Computed values

## tetragonal GaIn₂Zr in I4/mmm
DFT (PBEsol) results
D(E) averaged from about 0.2 eV below to about 0.2 eV above EF: 0.299 states/eV per atom
mean carrier speed at the Fermi energy: 7.256 10⁵ m/s
arithmetic mean of the Voigt and Reuss shear moduli: 63.56 GPa
Hill-averaged Young's modulus: 156.1 GPa
elastic tensor component C11: 162.2 GPa
elastic tensor component C12: 90.17 GPa

## tetragonal Al₂GeO in I4̄2d
rVV10 results
D(E) averaged from about 0.2 eV below to about 0.2 eV above EF: 0.074 states/eV per atom

## orthorhombic MnNb₃ in Cmmm
hybrid DFT (HSE06) results
D(E) averaged from about 0.2 eV below to about 0.2 eV above EF: 0.653 states/eV per atom
mean carrier speed at the Fermi energy: 5.668 10⁵ m/s

## hexagonal Pt₆WTi in P6̄m2
DFT (PBEsol) results
D(E) averaged from about 0.2 eV below to about 0.2 eV above EF: 0.640 states/eV per atom
arithmetic mean of the Voigt and Reuss shear moduli: 110.1 GPa
Hill-averaged Young's modulus: 293.0 GPa
elastic tensor component C11: 477.9 GPa
elastic tensor component C12: 200.4 GPa
elastic tensor component C13: 196.3 GPa

## Nb6MoZn in I4/mmm
r2SCAN+SOC results
D(E) averaged from about 0.2 eV below to about 0.2 eV above EF: 1.056 states/eV per atom

## Heusler Co₂MnGe
r2SCAN+rVV10 results
D(E) averaged from about 0.2 eV below to about 0.2 eV above EF: 0.316 states/eV per atom
mean carrier speed at the Fermi energy: 5.404 10⁵ m/s
degree of spin polarisation around EF: 81.13 %
maximum local spin moment: 3.226 Bohr magnetons
experiment: ordered moment = 3.61 μB (for Mn, spin moment, neutron scattering)

## tetragonal WTaGe in P4/nmm
DFT (LDA) results
D(E) averaged from about 0.2 eV below to about 0.2 eV above EF: 0.663 states/eV per atom

## orthorhombic PtSi in Pnma
AM05+SOC results
D(E) averaged from about 0.2 eV below to about 0.2 eV above EF: 0.252 states/eV per atom

## gamma′-Co₃Ta, +2.4% equibiaxial strain in (111)
mBEEF results
D(E) averaged from about 0.2 eV below to about 0.2 eV above EF: 0.656 states/eV per atom
mean carrier speed at the Fermi energy: 2.978 10⁵ m/s
E_strain: 21.39 meV per atom
⟨σ∥⟩ (tension positive): 12.43 GPa

## tetragonal CuRuLa₂C in P4/mmm
N12 results
D(E) averaged from about 0.2 eV below to about 0.2 eV above EF: 0.551 states/eV per atom

## monoclinic PdPtSe₄ in C2/m, +1.5% equibiaxial strain in (100)
HSE06+D3(BJ) results
D(E) averaged from about 0.2 eV below to about 0.2 eV above EF: 0.220 states/eV per atom
E_strain: 5.280 meV per atom
⟨σ∥⟩ (tension positive): 2.987 GPa

## orthorhombic MoW₂TaN₄ in Amm2
DFT (r2SCAN) results
D(E) averaged from about 0.2 eV below to about 0.2 eV above EF: 0.416 states/eV per atom

## tetragonal Al₂In₂La in I4/mmm
DFT (r2SCAN) results
D(E) averaged from about 0.2 eV below to about 0.2 eV above EF: 0.514 states/eV per atom
Drude plasma energy ħω_p averaged over directions: 4.823 eV
bare in-plane plasma frequency ωp,ab: 4.631 eV
Drude ħω_p (c-axis component): 5.186 eV
product of resistivity and electron mean free path, averaged over directions: 14.69 10⁻¹⁶ Ω m²
ab-plane ρ × λ: 16.65 10⁻¹⁶ Ω m²

## orthorhombic ZrLaC in Pmmn
DFT (PBEsol) results
D(E) averaged from about 0.2 eV below to about 0.2 eV above EF: 0.844 states/eV per atom
arithmetic mean of the Voigt and Reuss shear moduli: 30.05 GPa
Hill-averaged Young's modulus: 75.11 GPa
product of resistivity and electron mean free path, averaged over directions: 16.66 10⁻¹⁶ Ω m²
Poisson's ratio from the Hill-averaged bulk and shear moduli: 0.250
speed of sound (longitudinal, polycrystalline): 3.796 km s⁻¹

## monoclinic Al₂Ga₂Cd₃ZnCa₂ in C2
DFT (PBEsol) results
D(E) averaged from about 0.2 eV below to about 0.2 eV above EF: 0.330 states/eV per atom

## orthorhombic Ir₂Mn in Cmmm, uniaxial strain ε = +1.2% along [010]
hybrid DFT (HSE06) results
D(E) averaged from about 0.2 eV below to about 0.2 eV above EF: 0.700 states/eV per atom
degree of spin polarisation around EF: 28.89 %
maximum local spin moment: 4.078 Bohr magnetons
E_strain: 1.457 meV per atom
uniaxial stress (+ tensile, − compressive): 2.800 GPa